Computed values

r2SCAN with HSE06 band edges gives a silver interstitial defect in β-silicon nitride (P6_3/m) a number of unpaired electrons per defect of charge +1 of 0.00, a number of unpaired electrons per defect of charge 0 of 1 and a number of unpaired electrons per defect of charge -1 of 0.00.
r2SCAN with HSE06 band edges gives a copper-on-yttrium antisite defect in CuYSe2 (C2/m) (remark: further charges may be stable) a number of unpaired electrons per defect of charge -1 of 1 and a number of unpaired electrons per defect of charge -2 of 0.00.
r2SCAN with HSE06 band edges gives B on Si's site in tetragonal SiS2 (I-42d) (remark: further charges may be stable) a number of unpaired electrons per defect of charge +1 of 0.00, a number of unpaired electrons per defect of charge 0 of 1 and a number of unpaired electrons per defect of charge -1 of 0.00.
r2SCAN with HSE06 band edges predicts that the barium self-interstitial in MgBaO2 (Cmcm) (remark: further charges may be stable) has a number of unpaired electrons per defect of charge +2 of 0.00 and a number of unpaired electrons per defect of charge +1 of 1.
r2SCAN with HSE06 band edges gives a hydrogen vacancy defect in BaHI3O9 (P2_1/c) (remark: further charges may be stable) a number of unpaired electrons per defect of charge +1 of 0.00, a number of unpaired electrons per defect of charge 0 of 1 and a number of unpaired electrons per defect of charge -1 of 0.00.
r2SCAN with HSE06 band edges gives silicon substituting for oxygen in tetragonal barium titanate (P4mm) (1b position, fractional coordinates 0.5, 0.5, 0.04) (remark: further charges may be stable; By its imaginary polar vibration the perfect crystal would distort at 0 K, and these numbers are for the undistorted form) a number of unpaired electrons per defect of charge +4 of 0.00, a number of unpaired electrons per defect of charge +3 of 1 and a number of unpaired electrons per defect of charge +2 of 0.00.
r2SCAN with HSE06 band edges predicts that the fluorine self-interstitial in AgBaSF (P4/nmm) (remark: further charges may be stable) has a number of unpaired electrons per defect of charge 0 of 1 and a number of unpaired electrons per defect of charge -1 of 0.00.
r2SCAN+rVV10 with HSE06 band edges predicts that iron substituting for indium in In2GeSe (I-42d) (remark: further charges may be stable) has a number of unpaired electrons per defect of charge 0 of 5.
r2SCAN with HSE06 band edges predicts that a bismuth vacancy defect in Bi12GeO20 (I23) (remark: further charges may be stable) has a number of unpaired electrons per defect of charge +2 of 1, a number of unpaired electrons per defect of charge +1 of 2 and a number of unpaired electrons per defect of charge -3 of 0.00.
r2SCAN with HSE06 band edges predicts that an aluminum-on-gallium antisite defect in AlGaSrS4 (P4/nbm) has a number of unpaired electrons per defect of charge +1 of 1 and a number of unpaired electrons per defect of charge 0 of 0.00.
r2SCAN with HSE06 band edges predicts that fluorine substituting for oxygen in fergusonite yttrium tantalate (C2/c) (8f site at (0.16, 0.29, 0.66)) has a number of unpaired electrons per defect of charge +1 of 0.00, a number of unpaired electrons per defect of charge 0 of 1 and a number of unpaired electrons per defect of charge -1 of 0.00.
r2SCAN with HSE06 band edges gives the sulfur self-interstitial in sulvanite-type copper tantalum sulfide (P-43m) a number of unpaired electrons per defect of charge +1 of 1, a number of unpaired electrons per defect of charge 0 of 0.00 and a number of unpaired electrons per defect of charge -2 of 0.00.
r2SCAN with HSE06 band edges predicts that a niobium vacancy defect in sulvanite copper niobium sulfide (P-43m) (remark: further charges may be stable) has a number of unpaired electrons per defect of charge +1 of 0.00, a number of unpaired electrons per defect of charge 0 of 1, a number of unpaired electrons per defect of charge -1 of 2 and a number of unpaired electrons per defect of charge -2 of 3.
r2SCAN+rVV10 with HSE06 band edges gives the oxygen self-interstitial in WO8P2 (C2/m) a number of unpaired electrons per defect of charge +2 of 2, a number of unpaired electrons per defect of charge +1 of 1, a number of unpaired electrons per defect of charge 0 of 0.00 and a number of unpaired electrons per defect of charge -2 of 0.00.
r2SCAN with HSE06 band edges gives lithium substituting for calcium in calcium metagermanate (CaGeO3) (I4_1/a) (multiplicity 8, Wyckoff letter c, fractional position 0, 0, 0) a number of unpaired electrons per defect of charge +3 of 0.00, a number of unpaired electrons per defect of charge +2 of 1, a number of unpaired electrons per defect of charge +1 of 0.00, a number of unpaired electrons per defect of charge 0 of 1 and a number of unpaired electrons per defect of charge -1 of 0.00.
r2SCAN+rVV10 with HSE06 band edges gives the phosphorus self-interstitial in In2AsP (P-4m2) a number of unpaired electrons per defect of charge +1 of 0.00 and a number of unpaired electrons per defect of charge 0 of 1.
r2SCAN with HSE06 band edges gives nitrogen substituting for oxygen in calcium peroxide (CaO2) (C2/c) a number of unpaired electrons per defect of charge +1 of 2, a number of unpaired electrons per defect of charge 0 of 1 and a number of unpaired electrons per defect of charge -1 of 0.00.
r2SCAN with HSE06 band edges predicts that tin substituting for arsenic in zinc-blende gallium arsenide (F-43m) has a number of unpaired electrons per defect of charge 0 of 1 and a number of unpaired electrons per defect of charge -1 of 0.00.
r2SCAN+rVV10 with HSE06 band edges predicts that Mo vacancy in 3R-MoTe2 (R3m) (remark: further charges may be stable) has a number of unpaired electrons per defect of charge +1 of 3, a number of unpaired electrons per defect of charge 0 of 2, a number of unpaired electrons per defect of charge -1 of 1, a number of unpaired electrons per defect of charge -2 of 2 and a number of unpaired electrons per defect of charge -3 of 1.
r2SCAN with HSE06 band edges predicts that aluminum substituting for silicon in silver metasilicate (Ag2SiO3) (P2_12_12_1) (remark: further charges may be stable) has a number of unpaired electrons per defect of charge 0 of 1 and a number of unpaired electrons per defect of charge -1 of 0.00.
r2SCAN with HSE06 band edges gives an aluminum vacancy defect in aluminum tantalate (AlTaO4) (C2/m) (remark: further charges may be stable) a number of unpaired electrons per defect of charge +1 of 2, a number of unpaired electrons per defect of charge -1 of 0.00, a number of unpaired electrons per defect of charge -2 of 1 and a number of unpaired electrons per defect of charge -3 of 0.00.
r2SCAN with HSE06 band edges gives N on O's site in Ba2SrSeO6 (Fm-3m) (remark: further charges may be stable) a number of unpaired electrons per defect of charge +2 of 1, a number of unpaired electrons per defect of charge 0 of 1 and a number of unpaired electrons per defect of charge -1 of 0.00.
r2SCAN with HSE06 band edges gives the oxygen self-interstitial in Sn3Ba2O8 (C2/m) a number of unpaired electrons per defect of charge +1 of 1, a number of unpaired electrons per defect of charge 0 of 0.00 and a number of unpaired electrons per defect of charge -2 of 0.00.
r2SCAN+rVV10 with HSE06 band edges predicts that W on Se's site in 3R-WSe2 (R3m) (site 3a at 0 0 0.42) has a number of unpaired electrons per defect of charge +2 of 0.00 and a number of unpaired electrons per defect of charge +1 of 1.
r2SCAN with HSE06 band edges gives B vacancy in Tm4O4(BO3)Cl (P21/c) a number of unpaired electrons per defect of charge +2 of 1, a number of unpaired electrons per defect of charge +1 of 0.00, a number of unpaired electrons per defect of charge 0 of 1, a number of unpaired electrons per defect of charge -1 of 0.00 and a number of unpaired electrons per defect of charge -3 of 0.00.
r2SCAN with HSE06 band edges gives a lithium vacancy defect in Li8N2Te (I4_1md) (multiplicity 16, Wyckoff letter c, fractional position 0.19, 0.25, 0.55) (remark: further charges may be stable) a number of unpaired electrons per defect of charge 0 of 1 and a number of unpaired electrons per defect of charge -1 of 0.00.
r2SCAN+rVV10 with HSE06 band edges gives nitrogen substituting for selenium in wurtzite cadmium selenide (remark: further charges may be stable) a number of unpaired electrons per defect of charge 0 of 1 and a number of unpaired electrons per defect of charge -1 of 0.00.
r2SCAN with HSE06 band edges gives nitrogen substituting for oxygen in coesite (silica) (C2/c) (8f site at (0.21, 0.46, 0.98)) a number of unpaired electrons per defect of charge +1 of 2, a number of unpaired electrons per defect of charge 0 of 1 and a number of unpaired electrons per defect of charge -1 of 0.00.
r2SCAN with HSE06 band edges predicts that fluorine substituting for oxygen in tetragonal scheelite bismuth vanadate (I4_1/a) has a number of unpaired electrons per defect of charge +1 of 0.00 and a number of unpaired electrons per defect of charge 0 of 1.
r2SCAN+rVV10 with HSE06 band edges predicts that the aluminum self-interstitial in Al3Ba3As5 (R-3c) has a number of unpaired electrons per defect of charge +3 of 0.00, a number of unpaired electrons per defect of charge +2 of 1, a number of unpaired electrons per defect of charge +1 of 0.00 and a number of unpaired electrons per defect of charge 0 of 1.
r2SCAN with HSE06 band edges gives chromium substituting for silicon in silicon dicarbodiimide (Si(CN2)2) (Pn-3m) (remark: The perfect crystal gains by a distortion that a defect or a carrier set off in the larger supercell, so it is probably unstable at 0 K, and these numbers are for the undistorted form) a number of unpaired electrons per defect of charge +1 of 1, a number of unpaired electrons per defect of charge 0 of 2, a number of unpaired electrons per defect of charge -1 of 3 and a number of unpaired electrons per defect of charge -2 of 4.
r2SCAN with HSE06 band edges gives titanium substituting for niobium in NbAlBaO5 (C2/c) (remark: further charges may be stable) a number of unpaired electrons per defect of charge +2 of 1, a number of unpaired electrons per defect of charge +1 of 0.00 and a number of unpaired electrons per defect of charge -1 of 0.00.